1. InGaAlN3 (P3m1): PET-OMat-S (machine-learned potential) wavenumber of the lowest-lying optical phonon at the Brillouin zone centre (negative if imaginary) 57.74 cm⁻¹
2. Zr6GaAl5 (C2/m): PET-OMAD-S (machine-learned potential) wavenumber of the lowest-lying optical phonon at the Brillouin zone centre (negative if imaginary) 61.30 cm⁻¹
3. Mn2Au3Ni3 (P-4m2): MACE-MPA-0 (machine-learned potential) wavenumber of the lowest-lying optical phonon at the Brillouin zone centre (negative if imaginary) 71.20 cm⁻¹
4. ordered Cd0.75Zn0.25Se (Pm): LDA wavenumber of the lowest-lying optical phonon at the Brillouin zone centre (negative if imaginary) 30.47 cm⁻¹